Simulation summary

Within LAK on r2SCAN geometries, an In atom (with a share of the trapped electrons; neighbours O at 2.18, 2.18, 2.45 and 2.53 Å; nearest metal Ga at 2.67 Å; 3.57 Å from the defect) at interstitial H (charge -1; as a hydroxyl; nearest metals Ga at 2.5 Å, Ga at 2.5 Å, Ga at 2.7 Å, Ga at 3.0 Å and Ga at 3.1 Å) in amorphous In-Ga oxide (In:Ga = 1:5) (remark: such values missed their lab check, which had only other elements; a learned potential made the glass; metals trap two of the electrons, and in HSE06 such forms are almost never as stable as charge +1; includes a lasting rearrangement of the glass; the sign means little, as η is near 1) is found to have a quadrupole coupling constant C_Q of ¹¹⁵In of -324 MHz and an EFG asymmetry parameter η of 0.87.

Within HSE06 on r2SCAN geometries, an O atom (bonded to 2 In and 1 Ga at 1.88 to 2.18 Å) in amorphous In-Ga-Zn-O (In:Ga:Zn = 3:1:1) (pristine structure from quench run 3) (remark: such values missed their lab check; a learned potential made the glass) is found to have a ¹⁷O C_Q of 4.11 MHz.